Calculated properties

## Mn₆Ag₃O₁₃ [#12]
PBE+U results
highest spin moment of any atom: 3.830 Bohr magnetons